an isolated pair of neutral B and Tc atoms, lowest electronic state found, head-on collision, by centre-of-mass energy / scalar-relativistic Hartree-Fock (remark: not checked against measurements) / minimum approach distance at an energy of 3000 eV 0.2387 Å
isolated neutral Cr–Zn diatomic system, lowest-lying state found, central collision (b = 0), energy in the centre-of-mass frame / scalar-relativistic CCSD(T) (remark: not checked against measurements; less sure, as one determinant describes the pair poorly) / minimum approach distance at an energy of 30 eV 1.261 Å
isolated neutral Ge–Kr diatomic system, lowest-lying state found, central collision (b = 0), energy in the centre-of-mass frame / scalar-relativistic CCSD(T) (remark: not checked against measurements) / minimum approach distance at an energy of 1000 eV 0.610 Å / minimum approach distance at an energy of 3000 eV 0.4234 Å
an isolated pair of neutral As and In atoms, lowest electronic state found, head-on collision, by centre-of-mass energy / scalar-relativistic PBE0 (remark: not checked against measurements) / minimum approach distance at an energy of 1000 eV 0.650 Å / minimum approach distance at an energy of 3000 eV 0.4641 Å
isolated neutral Ga–Lu diatomic system, lowest-lying state found, central collision (b = 0), energy in the centre-of-mass frame / scalar-relativistic MP2 (remark: not checked against measurements; less sure, as one determinant describes the pair poorly) / minimum approach distance at an energy of 3 eV 1.921 Å / minimum approach distance at an energy of 10 eV 1.658 Å
isolated neutral Cr–W diatomic system, lowest-lying state found, central collision (b = 0), energy in the centre-of-mass frame / scalar-relativistic ωB97M-V (remark: not checked against measurements; lacks spin-orbit coupling, which matters here) / minimum approach distance at an energy of 1 eV 1.654 Å / minimum approach distance at an energy of 3 eV 1.557 Å / minimum approach distance at an energy of 10 eV 1.406 Å / minimum approach distance at an energy of 30 eV 1.243 Å / minimum approach distance at an energy of 100 eV 1.034 Å
isolated neutral Ne–Tl diatomic system, lowest-lying state found, central collision (b = 0), energy in the centre-of-mass frame / scalar-relativistic CCSD(T) (remark: not checked against measurements; lacks spin-orbit coupling, which matters here) / minimum approach distance at an energy of 1 eV 2.156 Å / minimum approach distance at an energy of 3 eV 1.863 Å / minimum approach distance at an energy of 10 eV 1.555 Å / minimum approach distance at an energy of 30 eV 1.293 Å / minimum approach distance at an energy of 100 eV 1.015 Å
isolated neutral Li–Ba diatomic system, lowest-lying state found, central collision (b = 0), energy in the centre-of-mass frame / scalar-relativistic CCSD(T) (remark: not checked against measurements) / minimum approach distance at an energy of 1 eV 2.461 Å / minimum approach distance at an energy of 3 eV 1.945 Å / minimum approach distance at an energy of 10 eV 1.481 Å / minimum approach distance at an energy of 30 eV 1.143 Å / minimum approach distance at an energy of 100 eV 0.801 Å / minimum approach distance at an energy of 1000 eV 0.3457 Å
isolated neutral In–Hg diatomic system, lowest-lying state found, central collision (b = 0), energy in the centre-of-mass frame / scalar-relativistic LDA (remark: not checked against measurements) / minimum approach distance at an energy of 1000 eV 0.762 Å / minimum approach distance at an energy of 3000 eV 0.561 Å
an isolated pair of neutral Mo and Pd atoms, lowest electronic state found, head-on collision, by centre-of-mass energy / scalar-relativistic LDA (remark: not checked against measurements) / minimum approach distance at an energy of 1 eV 1.787 Å / minimum approach distance at an energy of 3 eV 1.712 Å / minimum approach distance at an energy of 10 eV 1.560 Å / minimum approach distance at an energy of 30 eV 1.367 Å / minimum approach distance at an energy of 100 eV 1.130 Å / minimum approach distance at an energy of 300 eV 0.911 Å
isolated neutral Nb–Cs diatomic system, lowest-lying state found, central collision (b = 0), energy in the centre-of-mass frame / scalar-relativistic LDA (remark: not checked against measurements) / minimum approach distance at an energy of 1000 eV 0.709 Å / minimum approach distance at an energy of 3000 eV 0.508 Å
isolated neutral Mn–Br diatomic system, lowest-lying state found, central collision (b = 0), energy in the centre-of-mass frame / scalar-relativistic CCSD(T) (remark: not checked against measurements) / minimum approach distance at an energy of 30 eV 1.294 Å / minimum approach distance at an energy of 300 eV 0.796 Å / minimum approach distance at an energy of 1000 eV 0.561 Å
an isolated pair of neutral Cu and Hf atoms, lowest electronic state found, head-on collision, by centre-of-mass energy / scalar-relativistic PBE0 (remark: not checked against measurements; lacks spin-orbit coupling, which matters here) / minimum approach distance at an energy of 1 eV 1.895 Å / minimum approach distance at an energy of 3 eV 1.763 Å / minimum approach distance at an energy of 10 eV 1.545 Å / minimum approach distance at an energy of 30 eV 1.318 Å / minimum approach distance at an energy of 100 eV 1.070 Å
isolated neutral Cr–Te diatomic system, lowest-lying state found, central collision (b = 0), energy in the centre-of-mass frame / scalar-relativistic ωB97M-V (remark: not checked against measurements) / minimum approach distance at an energy of 1000 eV 0.615 Å / minimum approach distance at an energy of 3000 eV 0.4356 Å
an isolated pair of neutral Os and Au atoms, lowest electronic state found, head-on collision, by centre-of-mass energy / scalar-relativistic PBE0 (remark: not checked against measurements) / minimum approach distance at an energy of 300 eV 1.015 Å / minimum approach distance at an energy of 1000 eV 0.780 Å / minimum approach distance at an energy of 3000 eV 0.589 Å
isolated neutral Mn–Tc diatomic system, lowest-lying state found, central collision (b = 0), energy in the centre-of-mass frame / scalar-relativistic LDA (remark: not checked against measurements) / minimum approach distance at an energy of 1 eV 1.460 Å / minimum approach distance at an energy of 3 eV 1.420 Å / minimum approach distance at an energy of 10 eV 1.326 Å / minimum approach distance at an energy of 30 eV 1.188 Å / minimum approach distance at an energy of 100 eV 0.987 Å / minimum approach distance at an energy of 300 eV 0.792 Å
isolated neutral Mg–Kr diatomic system, lowest-lying state found, central collision (b = 0), energy in the centre-of-mass frame / scalar-relativistic CCSD(T) (remark: not checked against measurements) / minimum approach distance at an energy of 1000 eV 0.4826 Å / minimum approach distance at an energy of 3000 eV 0.3154 Å
isolated neutral Na–Os diatomic system, lowest-lying state found, central collision (b = 0), energy in the centre-of-mass frame / scalar-relativistic Hartree-Fock (remark: not checked against measurements; lacks spin-orbit coupling, which matters here) / minimum approach distance at an energy of 1 eV 2.284 Å / minimum approach distance at an energy of 3 eV 1.947 Å / minimum approach distance at an energy of 10 eV 1.594 Å / minimum approach distance at an energy of 30 eV 1.292 Å / minimum approach distance at an energy of 100 eV 1.001 Å
isolated neutral Ar–Sn diatomic system, lowest-lying state found, central collision (b = 0), energy in the centre-of-mass frame / scalar-relativistic PBE0 (remark: not checked against measurements) / minimum approach distance at an energy of 1 eV 2.323 Å / minimum approach distance at an energy of 3 eV 2.044 Å / minimum approach distance at an energy of 10 eV 1.726 Å / minimum approach distance at an energy of 30 eV 1.434 Å / minimum approach distance at an energy of 100 eV 1.109 Å / minimum approach distance at an energy of 300 eV 0.833 Å
isolated neutral Na–Ag diatomic system, lowest-lying state found, central collision (b = 0), energy in the centre-of-mass frame / scalar-relativistic MP2 (remark: not checked against measurements) / minimum approach distance at an energy of 1 eV 1.852 Å / minimum approach distance at an energy of 3 eV 1.711 Å / minimum approach distance at an energy of 10 eV 1.481 Å / minimum approach distance at an energy of 30 eV 1.245 Å / minimum approach distance at an energy of 100 eV 0.977 Å / minimum approach distance at an energy of 300 eV 0.728 Å
isolated neutral Rb–Ba diatomic system, lowest-lying state found, central collision (b = 0), energy in the centre-of-mass frame / scalar-relativistic PBE0 (remark: not checked against measurements) / minimum approach distance at an energy of 1 eV 2.943 Å / minimum approach distance at an energy of 3 eV 2.460 Å / minimum approach distance at an energy of 10 eV 2.028 Å / minimum approach distance at an energy of 30 eV 1.660 Å / minimum approach distance at an energy of 100 eV 1.287 Å / minimum approach distance at an energy of 300 eV 0.971 Å
isolated neutral K–Tl diatomic system, lowest-lying state found, central collision (b = 0), energy in the centre-of-mass frame / scalar-relativistic PBE0 (remark: not checked against measurements; lacks spin-orbit coupling, which matters here) / minimum approach distance at an energy of 1 eV 2.450 Å / minimum approach distance at an energy of 3 eV 2.154 Å / minimum approach distance at an energy of 10 eV 1.800 Å / minimum approach distance at an energy of 30 eV 1.477 Å / minimum approach distance at an energy of 100 eV 1.146 Å
isolated neutral As–Ir diatomic system, lowest-lying state found, central collision (b = 0), energy in the centre-of-mass frame / scalar-relativistic ωB97M-V (remark: not checked against measurements) / minimum approach distance at an energy of 1000 eV 0.676 Å / minimum approach distance at an energy of 3000 eV 0.501 Å
isolated neutral Ba–Bi diatomic system, lowest-lying state found, central collision (b = 0), energy in the centre-of-mass frame / scalar-relativistic r2SCAN (remark: not checked against measurements; lacks spin-orbit coupling, which matters here) / minimum approach distance at an energy of 1 eV 2.362 Å / minimum approach distance at an energy of 3 eV 2.232 Å / minimum approach distance at an energy of 10 eV 1.994 Å / minimum approach distance at an energy of 30 eV 1.704 Å / minimum approach distance at an energy of 100 eV 1.362 Å